First-principles data

r²SCAN on r²SCAN+rVV10 geometries gives a free-standing (110) film of 6 cation layers cut from tetragonal (P42/nmc) Hf0.5Zr0.5O2 (indexed on a 3.6 × 3.6 × 5.2 Å cell, Hf and Zr in alternate planes, with 1 HCl taken up on each face per 26 Å² cell) (remark: not checked against measurements; it may have no barrier to the lower form; sensitive to the arrangement of H; only metastable) an absolute difference in E_vac between the top and bottom surfaces of 0.01 eV.